With MS-PBEl, we obtain for the neutral Zr_Pd defect in tetragonal ZrPdIn5 (space group P4/mmm, no. 123) (calculated in a cell of 28 atoms) a density of states within about 0.4 eV of the Fermi level of 0.477 states/eV per atom.

Calculations on the (101) surface of Co2PtNi2Al5 (space group P4/mmm) (8.3 Å film) with PBEsol yield a mean distance to the nearest neighbour of 2.434 Å, a distance between the film's outermost nuclei of 8.026 Å and a shortest distance between two atoms of 2.363 Å.

Calculations on the (1 1 0) surface plane of tetragonal Ti4RuCoCu2 (space group P4mm, no. 99) (thickness t = 6.5 Å) with PBEsol yield a net magnetic moment of 0.04 μB per atom.

With PBEsol, we obtain for tetragonal Cs2PtHgBr6 (space group I4/mmm, no. 139) a shear modulus (Hill average) of 7.69 GPa, a Young's modulus (Hill average) of 20.06 GPa, an elastic constant C11 of 24.97 GPa, an elastic constant C12 of 16.85 GPa and an elastic constant C13 of 5.98 GPa.

With PBEsol, we obtain for the (0 1 0) surface plane of orthorhombic La5FeAg2 (space group Pbam, no. 55) (thickness t = 6.1 Å) a mean distance to the nearest neighbour of 2.790 Å, a distance between the film's outermost nuclei of 4.344 Å and a shortest distance between two atoms of 2.555 Å.

With HSE06, we obtain for hexagonal Ti3Ir2Ge3 (space group P-62m, no. 189) a theoretical band gap of 0.00 eV.

Calculations on the S_O defect (5-fold site) in monoclinic Ba2YZrO6 (space group C2/m, no. 12) (on 1 of 18 sublattice sites) with AM05 yield a density of states within about 0.4 eV of the Fermi level of 0.833 states/eV per atom.

Calculations on 1T-PdS2 (space group P-3m1) with rMS-RPBEl yield a density of states within about 0.4 eV of the Fermi level of 0.274 states/eV per atom.